{"formula": "CuCoSn₄", "sg": "I422", "xc": "r²SCAN", "computed band gap [eV]": 0.0}
{"formula": "MgZn₄Se₄Te", "sg": "Imm2", "case": "(001) plane strained biaxially by -2.4%", "xc": "r²SCAN", "electron band mass [m₀]": 0.14}